Simulation summary

HSE06 predicts that Sn3F8 (P21/c) has a theoretical single-layer band gap of 4.73 eV.
HSE06 predicts that tellurium(IV) oxide (P-1) has a theoretical single-layer band gap of 4.08 eV.
r2SCAN+rVV10 predicts that CeHBr2 (R3m) has a theoretical single-layer band gap of 0.95 eV.
HSE06 predicts that C7H7ClCuN (P2_1/c) has a theoretical single-layer band gap of 3.32 eV.
HSE06 gives SnAs2Te4 (R-3m) a theoretical single-layer band gap of 0.72 eV.
HSE06 predicts that Sb3O2F5 (P2/c) has a theoretical single-layer band gap of 5.21 eV.
HSE06 predicts that HfZr2S6 (C2/m) has a theoretical single-layer band gap of 2.02 eV.
HSE06 gives GePS (Pnna) a theoretical single-layer band gap of 2.97 eV.
r2SCAN+U+rVV10 predicts that MnBrF (P2_1/m) has a theoretical single-layer band gap of 4.18 eV and a theoretical minimum direct band gap of the monolayer of 4.18 eV.
HSE06 predicts that AuInS2 (Pccm) has a theoretical single-layer band gap of 3.66 eV.
HSE06 predicts that nickel(II) perchlorate (R-3) has a theoretical single-layer band gap of 5.55 eV.
r2SCAN+rVV10 gives magnesium diiodide (P-3m1) a theoretical single-layer band gap of 4.27 eV, a theoretical minimum direct band gap of the monolayer of 4.74 eV and a theoretical monolayer band gap with spin-orbit coupling of 3.92 eV.
HSE06 predicts that PbGe2Br6 (C2/m) has a theoretical single-layer band gap of 3.19 eV.
HSE06 gives Pb2PuI6 (C2/m) a theoretical single-layer band gap of 0.95 eV.
HSE06 gives BaSn3I8 (R-3m) a theoretical single-layer band gap of 2.87 eV.
r2SCAN+rVV10 gives antimony arsenide (R-3m) a theoretical single-layer band gap of 1.75 eV, a theoretical minimum direct band gap of the monolayer of 2.30 eV and a theoretical monolayer band gap with spin-orbit coupling of 1.55 eV.